Computed values

According to r2SCAN+rVV10, BaYCuTe3 [P21/m] has a nearest-neighbour bond length d(Cu–Te) of 2.64 Å, a nearest-neighbour bond length d(Y–Te) of 3.01 Å and a nearest-neighbour bond length d(Ba–Te) of 3.45 Å. At the r2SCAN+rVV10 shifted to the HSE06 gap level, C7H6N4S3 [P2_1, no. 4] shows a calculated E_onset − E_g of 0.00 eV, a direct-transition absorption onset at α = 10 × 10⁴ cm⁻¹ of 1.91 eV, a direct contribution to the absorption coefficient at 589 nm of 18 per μm and a theoretical maximum power conversion efficiency of a 0.5 μm thick solar cell from direct absorption of 26.9 %. According to r²SCAN, AlCr3Hf2 [R-3m, no. 166] has an enthalpy of formation of -0.06 eV/atom. According to r²SCAN, Co6ScGe4Si2 [P6/mmm, no. 191] has a nearest-neighbour bond length d(Co–Si) of 2.33 Å, a closest Ge–Ge contact distance of 2.39 Å, a nearest-neighbour bond length d(Co–Ge) of 2.42 Å and a nearest-neighbour bond length d(Sc–Ge) of 2.60 Å. According to r²SCAN, Ba3SrSn2O6 [P-3m1] has a hydrostatic pressure coefficient of the energy gap of 1.0 meV/GPa, a calculated change in band gap per unit volumetric strain of -0.06 eV, a calculated dE_g^dir/d ln V of 0.25 eV and a bulk modulus under hydrostatic loading of 62.1 GPa. At the r2SCAN+rVV10 shifted to the HSE06 gap level, Cs2PoS2 [Cmc21] shows a refractive index n (λ → ∞) of 2.49, an optical permittivity ε_opt of 6.20, a refractive index at a wavelength of 589 nm of 2.90, an optical birefringence (λ → ∞) of 0.656, a refractive-index anisotropy at 589 nm of 1.244 and a direct-transition absorption onset at α = 1 × 10⁴ cm⁻¹ of 1.75 eV. At the r²SCAN level, Mg6ZnAl [P-6m2] shows a real part ε_1 of the complex permittivity for 633 nm light of -34 and an imaginary part of the dielectric function at 633 nm of 18. According to r2SCAN+rVV10, AgBi3Se5 [C2/m] has a m_e*[010] of 0.11 m_0, a m_e* (9° from a*) of 0.52 m_0 and an effective electron mass at 9° to the c direction of 0.98 m_0. According to r²SCAN, Zn10MgCa [Pmmm, no. 47] has an enthalpy of formation of -0.15 eV/atom. According to r2SCAN+rVV10, Bi2Sn3AuCa3 [P-62m, no. 189] has an ε_2 at 3 eV excluding the intraband (Drude) term of 11 and an ε_2 at 5 eV excluding the intraband (Drude) term of 8.0. At the r²SCAN level, Y2NiSn3 [Cm] shows a Drude plasma frequency of 2.76 eV, a v_F,rms of 3.20 ×10⁵ m/s, a resistivity–mean free path product (ρλ) of 22.0 ×10⁻¹⁶ Ω m², a minimum plasma frequency of 2.52 eV, a largest intraband plasma frequency of 3.00 eV and a product of resistivity and electron mean free path along the most favourable axis of 17.2 ×10⁻¹⁶ Ω m². At the r²SCAN level, GaNi2Hf2Sb [I-42d, no. 122] shows a K/μ of 1.65, a compressional wave velocity of 4.98 km s⁻¹, a transverse speed of sound of 2.88 km s⁻¹, an average elastic wave velocity v_m of 3.20 km s⁻¹, a Θ_D of 366 K and a minimum phonon thermal conductivity of 0.88 W/(m·K). According to r2SCAN+U shifted to the HSE06 gap, Cs3MoF8 [I-42m] has a refractive index n (λ → ∞) of 1.61, an optical permittivity ε_opt of 2.59, a refractive index at a wavelength of 589 nm of 1.63, an optical birefringence (λ → ∞) of 0.021, a refractive-index anisotropy at 589 nm of 0.022 and a ν_d of 51. According to r2SCAN+U, Er3Fe5O12 [Ia-3d] has a volume per atom of 11.7 Å³/atom. At the r2SCAN+rVV10 level, the 119Sn Mössbauer spectrum of SnEuBr4 [R-3m, no. 166] shows an average isomer shift relative to CaSnO3 or SnO2 of 4.26 mm/s. At the r²SCAN level, AuPdScY [Amm2, no. 38] shows a partial DOS of Y 4d states at E_F per eV and Y atom of 0.77, a partial DOS of Sc 3d states at E_F per eV and Sc atom of 0.76, a partial DOS of Pd 4d states at E_F per eV and Pd atom of 0.089 and a partial DOS of Au 5d states at E_F per eV and Au atom of 0.052. According to r²SCAN, ZrNiAl-type AlPdTb has a nearest-neighbour bond length d(Pd–Al) of 2.64 Å and a nearest-neighbour bond length d(Tb–Pd) of 2.95 Å. At the r²SCAN level, Sr2Au3Sn4Bi [P-4m2] shows a Drude plasma frequency of 3.31 eV, a v_F,rms of 5.92 ×10⁵ m/s, a resistivity–mean free path product (ρλ) of 29.1 ×10⁻¹⁶ Ω m², a minimum plasma frequency of 1.78 eV, a largest intraband plasma frequency of 3.86 eV and a product of resistivity and electron mean free path along the most favourable axis of 22.2 ×10⁻¹⁶ Ω m². At the r²SCAN level, Pu6P5Cl [C2/m, no. 12] shows an enthalpy of formation of -1.60 eV/atom. According to r2SCAN+rVV10, ZrTeSe2 [P21/m] has an interband absorption onset energy of 0.58 eV, a fraction of incident sunlight absorbed by an opaque specimen of 60 %, a visible light transmittance of a 10 nm film of 40 %, a hyperbolic bandwidth of 0.00 eV and an interband ε_2 averaged over 800–2500 nm of 5.0. According to r²SCAN, Ba2CmReO6 [Fm-3m, no. 225] has a highest pure quadrupole resonance frequency of oxygen of 0.371 MHz. At the r²SCAN level, CaAu2In [P63/mmc] shows a ρλ figure of merit along the worst transport axis of 20.5 ×10⁻¹⁶ Ω m². According to r²SCAN, AlCu [I4_1/amd, no. 141] has an average Bader volume of Cu of 15.8 Å3 and an average Bader volume of Al of 10.5 Å3. According to r²SCAN, FePt3O8 [P63mc] has a main component V_zz of the EFG tensor at Fe of 0.05 ×10²¹ V/m² and an EFG asymmetry parameter η at the Fe site of 0.00.